Calculated properties

Task: estimate the r2SCAN meta-GGA result for the polar Pca2₁ phase of Hf0.5Zr0.5O2 with 12.5 cat.% Yb and compensating vacancies on 3.12% of O sites (fully relaxed Hf14Zr14Yb4O62 supercell, one special quasi-random structure) (remark: not checked against measurements).
Answer: Hill bulk modulus 205 GPa and Hill shear modulus 90 GPa

Task: estimate the transition-state theory with Eckart tunneling on ωB97M-V//ωB97X-D3(BJ) result for the gas-phase reaction MoO2Br2 + Si(OSiH3)3 → MoO2Br + SiBr(OSiH3)3 (second reactant: a molecular model of an E′ centre, which is a threefold Si with an unpaired electron; surface modeled: silica) (remark: not checked against measurements; the pair has a much lower bound form, so the molecule may stay on the site instead; part of the path wasn't followed, so the barrier may be higher; overstated, as the saddle lies below the reactants; another path may be far faster).
Answer: log10 of the reaction probability per collision (100 °C, high-pressure limit) -6.1, log10 of the reaction probability per collision (200 °C, high-pressure limit) -6.3, log10 of the reaction probability per collision (300 °C, high-pressure limit) -6.4 and log10 of the reaction probability per collision (400 °C, high-pressure limit) -6.4

Q: What does r2SCAN-D4//ωB97X-D3(BJ) give for the gas-phase dissociative ionization e⁻ + W(NtBu)(NMe2) → W(NtBu) + NMe2⁺ + 2 e⁻ (remark: not checked against measurements; a ground state's spin is unsure; the ion is taken intact, though it has a lower isomer)?
A: The thermochemical threshold energy at 0 K is 12.27 eV.

Task: estimate the r2SCAN meta-GGA result for substitutional B on the C site at the (4,2) single Shockley stacking fault on the (0001) plane in silicon carbide (SiC) [P63mc, No. 186] (6H polytype, Zhdanov notation read towards the Si face, charge state -1) (remark: not checked against measurements).
Answer: segregation energy (on the site nearest the fault plane, negative if bound, from the side of the polar fault on which the guest's energy is lower) -0.041 eV

Q: What does DD-r2SCAN give for As at an interstitial site (As_i) in diamond cubic silicon (total magnetic moment 0 μB for q = +1 and 1 μB for q = 0)?
A: The mass-weighted displacement ΔQ between the charge states (+1/0) is 7.15 amu^½ Å and the largest displacement of an atom between the charge states (+1/0) is 0.67 Å.

Q: What does PBEsol on HSE06 geometries give for Mg on Zn's site next to a vacancy of Zn in InGaZnO4 [P2/m] (Ga and Zn ordered in rows, charge -1, spin 1/2, about C1 symmetry, nucleus: Mg with 5 O at 1.98 to 2.09 Å, part of the defect, 4.02 Å from the atom with the most spin) (remark: this charge is never the stable one; the isotropic part lacks core polarization)?
A: The isotropic ²⁵Mg hyperfine coupling a is 0.08 MHz and the axial ²⁵Mg hyperfine coupling b (A∥ = a + 2b) is -0.05 MHz.

Q: What does transition-state theory with Eckart tunneling on PW6B95-D3(BJ)//ωB97X-D3(BJ) give for the gas-phase ligand-exchange reaction TaBr5 + SiCl4 → TaBr4Cl + SiBrCl3 (remark: not checked against measurements)?
A: The log10 of the rate constant in cm³ molecule⁻¹ s⁻¹ (100 °C, high-pressure limit) is -27.0, the log10 of the rate constant in cm³ molecule⁻¹ s⁻¹ (200 °C, high-pressure limit) is -24.5, the log10 of the rate constant in cm³ molecule⁻¹ s⁻¹ (300 °C, high-pressure limit) is -22.9 and the log10 of the rate constant in cm³ molecule⁻¹ s⁻¹ (400 °C, high-pressure limit) is -21.7.

Task: estimate the LAK + Landauer transport result for Cl substituting for Cu at the (211) twin boundary in θ-CuAl2 (number of solute atoms per unit GB area = 1.36 nm⁻²) (remark: the same calculation in r2SCAN missed its lab check on pure metals' clean boundaries; may include another fault beside the boundary; may not be converged).
Answer: specific resistance added to the clean boundary's 0.229 fΩ m², specific resistance 1.18 fΩ m², mean electron reflection probability 52.3 % and Landauer conductance per area 0.4446 ×10¹⁵ S/m²

Q: What does HSE06 hybrid DFT give for Li-site La (La_Li) in ferroelectric lithium niobate?
A: The emission width at 300 K (hole capture at charge +1) is 0.44 eV.

Q: What does DFT (PBEsol) give for polar orthorhombic (Pca21) Hf0.5Zr0.5O2 with In on 12.5% of the cation sites and compensating vacancies on 3.12% of the O sites (stress-free, one quasi-random Hf14Zr14In4O62 cell, single domain, axis 1 the long one and 3 along the polarization as counted from fluorite) (remark: not checked against measurements)?
A: The piezoelectric constant e31 is -0.30 C/m², the piezoelectric constant e32 is -1.30 C/m², the piezoelectric constant e15 is 0.07 C/m² and the piezoelectric constant e24 is 0.70 C/m².

Task: estimate the transition-state theory on ωB97M-V//r2SCAN+rVV10 result for the reaction C2H5S* → C2H4 + S* + H* at a full inhibitor layer of ethanethiol (bound by EtSH + OH* → C2H5S* + H2O; 3.3 per nm²) on a-HfO2 with an OH site density of 6.7 sites/nm² (1.19 nm² surface unit cell) (remark: r2SCAN+rVV10 missed its lab check on layers' densities and losses; one patch of a glass that a learned potential made; the reference surface relaxed to a lower form; with estimated vibrations).
Answer: log10 of the rate constant of the forward reaction in s⁻¹ (250 °C) -9.4

Task: estimate the LAK on r2SCAN geometries result for an O atom (bonded to 1 In and 2 Ga; to 1 In and 3 Ga without the defect; 2.12 Å from the defect) at an O vacancy (charge 0; the missing O was bonded to 2 In and 1 Ga; nearest metals In at 1.7 Å, In at 2.3 Å, Ga at 2.4 Å, Ga at 3.1 Å and Zn at 3.5 Å) in amorphous oxide with a metal composition of In:Ga:Zn = 3:1:2 (remark: such values missed their lab check; a learned potential made the glass; it may ionize in a larger cell).
Answer: quadrupole coupling C_Q of ¹⁷O 3.36 MHz

Task: estimate the rev-vdW-DF2 result for the reaction Ti(NH2)CpCl3* → TiCp(NH)Cl3* + H* on N/Ti-terminated TiN(100).
Answer: N-H distance in the transition state (breaking bond) 1.40 Å, magnitude of the transition state's imaginary frequency (rigid slab) 1459 cm-1, net Bader charge on the adsorbate in the transition state -0.96 e and zero-point correction to the forward barrier -0.15 eV

Q: What does LAK + Boltzmann transport give for D022 Al3Ti(112) with one adsorbed Cl atom per cell (surface cell area 110 Å²) (remark: the same calculation in r2SCAN missed its lab check on pure metals)?
A: The diffuseness 1 - p of electron scattering (share of drift momentum lost, 0 if specular) is 0.879, the added resistivity times thickness per surface of a thick film (averaged over current directions) is 22.21 μΩ cm nm, the added resistivity times thickness per surface of a thick film (current along [11-1]) is 26.19 μΩ cm nm, the added resistivity times thickness per surface of a thick film (current along [1-10]) is 18.23 μΩ cm nm, the diffuse-scattering cross-section per defect is 20.8 Å² and the rise in resistivity times thickness over the clean surface's, scaled to one defect per nm² is 5.25 μΩ cm nm.

Task: estimate the r2SCAN meta-GGA result for an In atom (bonded to 6 O; 3.53 Å from the defect) at an O vacancy holding one H (charge -1; as H on metal; the missing O was bonded to 2 In and 1 Ga; nearest metals Ga at 1.9 Å, In at 2.2 Å, In at 2.5 Å, In at 3.5 Å and In at 3.7 Å) in amorphous oxide with a metal composition of In:Ga:Zn = 3:1:1 (remark: not checked against measurements; a learned potential made the glass; it may ionize in a larger cell; metals trap two of the electrons, and in HSE06 such forms are almost never as stable as charge +1; without the cell's charged background, about 0.2 eV higher per unit of positive charge; with the core hole its sign may differ).
Answer: initial-state In 1s binding-energy shift (relative to its element's mean in the defect-free film) -0.19 eV and initial-state In 1s binding-energy shift (relative to the same atom without the defect) -0.11 eV

Task: estimate the RPBE//rev-vdW-DF2 result for CHC adsorbed on RhAl(110) exposing both Al and Rh atoms (remark: the same calculation in rev-vdW-DF2 missed its lab check).
Answer: formation energy (against CH4(g) and H2(g)) 3.76 eV